formula	system	functional	remark	optical (+1 → 0) transition level above the o-HfO2 VBM [eV]	relaxation energy after the vertical transition from charge +1 to 0 [eV]	ΔQ between the relaxed geometries of charge states +1 and 0 [amu^½ Å]
an O vacancy near the interface of orthorhombic HfO2(100) on amorphous SiO2	5.9 Å into the amorphous SiO2 from interface 2, at a site bonded to 2 Si	hybrid DFT (HSE06)	one site in one model; a metastable level; this method missed its lab check; includes rebonding	3.00	2.29	2.6